First-principles data

Q: What does r2SCAN+D3(BJ) give for MgS4Zn3 (P3m1) (+1.5% biaxial strain in the (0001) plane, other dimensions held)?
A: The strain energy is 4.842 meV atom⁻¹ and the average in-plane stress (tensile positive) is 2.504 GPa.

Task: estimate the PET-OMAD-S (machine-learned potential) result for GeS3Sn4Te2 (R3m) (+0.5% biaxial strain in the (0001) plane).
Answer: strain energy 0.203 meV atom⁻¹ and average in-plane stress (tensile positive) 0.244 GPa

Task: estimate the GFN1-xTB (tight binding) result for AlGa5N6 (P31m) (+0.75% biaxial strain in the (0001) plane).
Answer: strain energy 0.977 meV atom⁻¹ and average in-plane stress (tensile positive) 1.584 GPa

Q: What does PBE+D3(BJ) give for O2PbSn (P4/nmm) (+1.6% biaxial strain in the (001) plane, other dimensions held)?
A: The strain energy is 3.840 meV atom⁻¹ and the average in-plane stress (tensile positive) is 2.238 GPa.

Task: estimate the PET-OMat-S+D3(BJ) (machine-learned potential) result for trigonal Te (P3221) (-1.5% uniaxial strain along [1-100]).
Answer: strain energy 0.159 meV atom⁻¹ and uniaxial tensile stress (negative in compression) -0.093 GPa

Task: estimate the rigid-ion Morse (force field) result for BST 50/50 (P4/mmm) (+1.5% biaxial strain in the (001) plane).
Answer: strain energy 3.827 meV atom⁻¹ and average in-plane stress (tensile positive) 3.221 GPa

Q: What does GFN1-xTB (tight binding) give for SiGe (Cm) (+0.75% shear strain between [001] and [010])?
A: The strain energy is 0.118 meV atom⁻¹ and the shearing stress is 0.219 GPa.

Q: What does PBEsol give for InGa2Al3N6 (P3m1) (-1% uniaxial strain along [0001])?
A: The strain energy is 1.174 meV atom⁻¹ and the uniaxial tensile stress (negative in compression) is -3.107 GPa.

Q: What does LDA give for K2NbO6Ta (R3m) (-1.5% biaxial strain in the (0001) plane)?
A: The strain energy is 6.348 meV atom⁻¹ and the average in-plane stress (tensile positive) is -5.486 GPa.

Task: estimate the PBEsol result for AsIn3Sb2 (Imm2) (+1.5% biaxial strain in the (001) plane).
Answer: strain energy 2.628 meV atom⁻¹ and average in-plane stress (tensile positive) 0.853 GPa

Task: estimate the rev-vdW-DF2 result for ClHg2I (I4mm) (+1% uniaxial strain along [110]).
Answer: strain energy 0.210 meV atom⁻¹ and uniaxial tensile stress (negative in compression) 0.283 GPa

Task: estimate the CHGNet 0.3.0 (machine-learned potential) result for MgCu6Zn (P4/mmm) (+1.6% biaxial strain in the (110) plane).
Answer: strain energy 2.799 meV atom⁻¹ and average in-plane stress (tensile positive) 2.099 GPa

Q: What does Stillinger-Weber (force field) give for a 2D slab of MoTe4W (+1% biaxial strain in its plane)?
A: The strain energy is 2.354 meV atom⁻¹ and the average in-plane stress (tensile positive) is 1.006 N/m.

Task: estimate the PBEsol+D3(BJ) result for Al2AsSb (R3m) (-2% biaxial strain in the (11-20) plane).
Answer: strain energy 8.213 meV atom⁻¹ and average in-plane stress (tensile positive) -2.625 GPa

Task: estimate the PBE+D3(BJ) result for SnPtS3Se (P3m1) (-0.8% biaxial strain in the (0001) plane).
Answer: strain energy 1.681 meV atom⁻¹ and average in-plane stress (tensile positive) -1.479 GPa

Q: What does PET-OMAD-S (machine-learned potential) give for CaGeHgSb2 (P-6m2) (-0.8% biaxial strain in the (0001) plane)?
A: The strain energy is 0.957 meV atom⁻¹ and the average in-plane stress (tensile positive) is -0.668 GPa.